F⁻-induced scission of the Ge-H bond of GeH(GeH3)2-H (a Ge model cluster) in water, no further explicit waters, etchant at 1 mol/L, direct path with no adduct
functional: LC-ωPBE-D3(BJ)/SMD//B3LYP-D4
remark: this method missed its lab check; rough, as its top isn't a saddle; with so few waters the separated reactants lie too high, so the etchant seems too reactive; ωB97M-V's barriers for Ge and SiGe are far above those from measured etch rates
Gibbs free energy barrier at 25 °C (largest rise from the reactants or any preceding minimum): 125.5 kJ mol⁻¹
log10 of the Eyring rate constant per bond (s⁻¹) at 25 °C and 1 M etchant: -9.2

the aqueous cleavage of the Si-O bond of Si(OSiH3)2(OH)-OH (a cluster model of SiO2) by HF, 3 further explicit waters, etchant at 1 mol/L, associative path
functional: r2SCAN-D4/SMD//B3LYP-D4
remark: this method missed its lab check
Gibbs free energy barrier at 25 °C (largest rise from the reactants or any preceding minimum): 48.5 kJ mol⁻¹
log10 of the Eyring rate constant per bond (s⁻¹) at 25 °C and 1 M etchant: 4.3